Calculated properties

## amorphous In-Ga-Zn oxide (In:Ga:Zn = 2:1:3), O atom (of a hydroxyl; neighbours Zn at 1.98 Å (which has 4 O), Zn at 2.00 Å (4 O), Zn at 2.09 Å (4 O); H at 1.022 Å; 1.02 Å from the defect) at interstitial H (charge +1; as a hydroxyl; nearest metals Zn at 2.3 Å, Zn at 2.3 Å, Zn at 2.7 Å, Zn at 2.7 Å and Ga at 2.8 Å), 1 eV broadening, energy scale calibrated to ZnO's measured peak
r2SCAN with a full core hole results
remark: such values missed their lab check; a learned potential made the glass
E_onset (O K-edge, σ = 0.25 Mb): 533.29 eV
centroid energy of the O K-edge absorption spectrum between 528 and 548 eV: 539.85 eV
O K-edge XAS peak position (1st of 2 peaks): 536.3 eV
position of the 2nd of 2 oxygen K-edge absorption peaks: 540.8 eV